DFT results

## TiIrAgGa (F-43m)
PBEsol+DMFT results
computed band gap: 0.00 eV

## CsHF (No. 12)
r2SCAN results
volume: 23.6 Å³ per atom

## CdNiC2O6 (No. 148), ε_biax = +2% in the (0001) plane, all other strains zero
SevenNet-0 (machine-learned potential) results
energy relative to the unstrained structure: 7.533 meV per atom
mean biaxial stress (tension positive): 5.486 GPa

## Hf2GeN4 (No. 122), +2.4% [001] uniaxial strain
r2SCAN results
energy relative to the unstrained structure: 5.329 meV per atom
axial stress under uniaxial loading (tensile positive): 5.365 GPa

## LaSrMgIn (F-43m)
r2SCAN results
mass per unit volume: 4.654 g cm⁻³
average nearest-neighbor distance: 3.486 angstrom
lattice constant a: 8.051 angstrom
average of the 8 shortest interatomic distances from the La site: 3.486 angstrom

## CaMnRhP2 (I-4m2)
HSE06 results
E_f: -0.64 eV atom⁻¹

## MgCdVO4 (No. 8)
MACE-MPA-0 (machine-learned potential) results
volume: 13.0 Å³ per atom

## V2GeSi3 (No. 38)
PET-MAD-S 1.6 (machine-learned potential) results
E_f: -0.28 eV atom⁻¹

## BaCd4La (No. 216)
AM05 results
volume: 26.9 Å³ per atom

## TiCu2Ga (P4/mmm)
SevenNet-l3i5 (machine-learned potential) results
remark: without LO-TO splitting
highest Γ-point phonon frequency: 240 1/cm

## Sr2HgO2Cl2 (No. 12)
r2SCAN results
remark: doubtful: two programs disagree under PBEsol
harmonic mean of the directional hole effective masses: 3.132 m₀

## β-Sn, (110) biaxial strain, ε = +2%
GFN1-xTB (tight binding) results
remark: without LO-TO splitting
highest Γ-point phonon frequency: 204 1/cm
observed: Sn (β-Sn, I41/amd): highest zone-centre phonon 126.6 cm⁻¹ (Γ5 mode, zero-pressure value of fit to pressure data, Raman spectroscopy)

## Lu2ZrO5 (No. 15)
HSE06 results
E_f: -3.62 eV atom⁻¹

## SnTaNbS4O2 (No. 8)
SevenNet-0 (machine-learned potential) results
θD from elastic constants: 239.4 K

## MgSn2S2Se (No. 139)
HSE06 results
computed minimum vertical band gap: 1.118 eV
median of the energy distribution of optical transitions: 3.693 eV

## ZrRuAl (No. 63)
PBEsol results
lowest optical-branch frequency at the BZ center (negative for an imaginary mode): 138.4 1/cm
λep: 0.567
electron mean free path λ (300 K): 5.050 nm